Crystal; Case; Theory; Remark; C_Q (e²qQ/h) of ¹⁷O [MHz]
a-InGaZnO₄ obtained at a quenching rate of 3 K ps⁻¹; O atom (bonded to 1 In and 2 Ga at 1.83 to 2.14 Å), defect-free, quenched sample 4; r2SCAN with semicore states; "such values missed their lab check; a learned potential made the glass"; 6.21